Computed values

r2SCAN with the coupling to phonons run on Sc2MgZn3 (No. 164) finished: linear specific heat coefficient γ_el (r2SCAN, incl. any SOC correction) = 10.28 mJ/(mol K²)
Eliashberg theory (on r2SCAN's linear response, with PBEsol's spin-orbit correction) run on BaLa2Te3 (No. 164) finished: linear specific heat coefficient γ_el (r2SCAN, incl. any SOC correction) = 9.42 mJ/(mol K²), anisotropic Eliashberg Tc with the r2SCAN functional (incl. SOC correction, if any) = 0.0 K, electron-phonon interaction constant λ = 0.32, T_c (isotropic Migdal–Eliashberg) = 0.0 K, λ⟨ω²⟩ (r2SCAN, with any SOC correction) = 36 meV², r2SCAN logarithmically averaged phonon energy ħω_log, with the spin-orbit coupling correction if any = 9.4 meV
Eliashberg theory (on r2SCAN's linear response, with PBEsol's spin-orbit correction) run on AgAuZn2 (Fm-3m) finished: linear specific heat coefficient γ_el (r2SCAN, incl. any SOC correction) = 3.23 mJ/(mol K²), anisotropic Eliashberg Tc with the r2SCAN functional (incl. SOC correction, if any) = 0.5 K, λ_ep (r2SCAN, with any SOC correction) = 0.47, superconducting critical temperature T_c (isotropic Migdal–Eliashberg, r2SCAN, with any spin–orbit coupling correction) = 0.4 K, clean-limit London penetration depth (r2SCAN, with any spin-orbit correction) = 26 nm, clean-limit coherence length (r2SCAN, with any SOC correction) = 3206 nm
Eliashberg theory (on r2SCAN's linear response, with PBEsol's spin-orbit correction) run on Sr2PtGa (R3m) finished: linear specific heat coefficient γ_el (r2SCAN, incl. any SOC correction) = 11.09 mJ/(mol K²), anisotropic Eliashberg Tc with the r2SCAN functional (incl. SOC correction, if any) = 0.6 K, electron-phonon interaction constant λ = 0.43, T_c (isotropic Migdal–Eliashberg) = 0.3 K, clean-limit London penetration depth (r2SCAN, with any spin-orbit correction) = 57 nm, clean-limit coherence length (r2SCAN, with any SOC correction) = 1995 nm